First-principles data

According to r²SCAN, NiCoNbB2 [I-4m2] has a Drude plasma energy ħΩ_p of 5.36 eV, an rms electron group velocity at E_F of 5.06 ×10⁵ m/s, a product of electrical resistivity ρ and carrier mean free path λ of 8.97 ×10⁻¹⁶ Ω m², a minimum unscreened plasma frequency of 4.49 eV, a largest intraband plasma frequency of 6.78 eV and a resistivity scaling figure of merit ρλ for the best axis of 5.83 ×10⁻¹⁶ Ω m².